| formula | space group | system | method | remark | result |
|---|---|---|---|---|---|
| Sc3Cu2Zn | P4/mmm | +1% uniaxial strain along [110], other dimensions held | DFT-r2SCAN | - | density of electronic states g(E) within roughly 0.2 eV on either side of the Fermi level 0.631 states/eV per atom; ΔE vs. the undeformed cell 0.946 meV atom⁻¹; uniaxial tensile stress (negative in compression) 1.548 GPa |
| Be$_{3}$Hg$_{2}$ZnS$_{6}$ | P3m1, no. 156 | (0001) in-plane biaxial strain of -2.4% | DFT-r2SCAN | - | lattice constant a 3.603 Å; lattice constant c 19.25 Å; crystallographic density D$_{x}$ 5.264 g/cm³; avg. NN distance r$_{NN}$ 2.203 Å; distance from mercury to the closest atom in its first coordination shell 2.432 Å; distance from mercury to the furthest atom in its first coordination sphere 2.521 Å |
| GaAl4N2As3 | I-4m2 | - | DFT-HSE06 | - | formation energy -0.57 eV/atom |
| Sr$_{2}$YSbO$_{6}$ | C2/m, no. 12 | - | DFT-PBEsol | - | arithmetic mean of the Voigt and Reuss shear moduli 66.63 GPa; Hill Young's modulus E$_{H}$ 173.1 GPa; Poisson's ratio (Voigt–Reuss–Hill average) 0.299; speed of sound (longitudinal, polycrystalline) 6.370 km/s; aggregate shear-wave velocity V$_{S}$ 3.413 km/s |
| FeGa | Cmcm, no. 63 | - | DFT-r2SCAN | not the ground state | density of electronic states g(E) within roughly 0.2 eV on either side of the Fermi level 0.419 states/eV per atom; average band velocity magnitude at E$_{F}$ 4.895 10⁵ m/s; spin polarisation near the Fermi level -37.02 %; maximum local spin moment 2.536 μB |
| TlInZnSiTe4 | I222 | +0.5% uniaxial strain along [100] | DFT-HSE06 | - | calculated band-gap energy 0.60 eV |
| Mg2In3 | R-3m | - | DFT-PBEsol | - | wavenumber of the lowest-lying optical phonon at the Brillouin zone centre (negative if imaginary) 41.50 cm-1 |
| Sr$_{2}$ZrPdO$_{6}$ | Fm-3m, no. 225 | - | DFT-PBEsol | - | mean clamped-ion dielectric constant 6.272; orientationally averaged refractive index in the long-wavelength limit 2.504; birefringence (n$_{e}$ − n$_{o}$) 0.000 |
| strontium gallate | Pnma, no. 62 | - | DFT-r2SCAN | - | calculated E$_{g}$^dir 3.654 eV |
| Rb$_{2}$SeBr$_{4}$ | I4/mmm, no. 139 | - | SevenNet-l3i5 (machine-learned potential) | - | formation energy -1.17 eV/atom |
| ordered Cd$_{0.5}$Hg$_{0.5}$S | P3m1, no. 156 | (0001) in-plane biaxial strain of -1.2% | DFT-PBEsol | - | wavenumber of the lowest-lying optical phonon at the Brillouin zone centre (negative if imaginary) 30.75 cm-1; directionally averaged lattice thermal conductivity κ$_{L}$ at 300 K 1.974 W/(m K); κ$_{L}$ (⊥ c, 300 K) 2.114 W/(m K); c-axis κ$_{lat}$ at 300 K 1.694 W/(m K); average κ$_{L}$ at 300 K (isotopically pure) 1.997 W/(m K) |
| AlInWO6 | P312 | (10-10) biaxial strain, ε = -2% | r2SCAN+D3(BJ) | - | calculated E$_{g}$^dir 3.052 eV |